Calculated properties

full-Heusler Fe2TiSi, temperature: 600, doping: 21 | r2SCAN with spin-orbit coupling | conductivity mass with 10²¹ electrons per cm³ at 600 K: 2.34 mₑ | peak power factor with electrons at 600 K for 10 fs: 73.1 μW/(cm K²) | peak power factor with electrons at 600 K for 10 fs along the best axis: 73.1 μW/(cm K²) | conductivity mass with 10²¹ holes per cm³ at 600 K: 1.05 mₑ | peak power factor with holes at 600 K for 10 fs: 34.3 μW/(cm K²) | peak power factor with holes at 600 K for 10 fs along the best axis: 34.3 μW/(cm K²)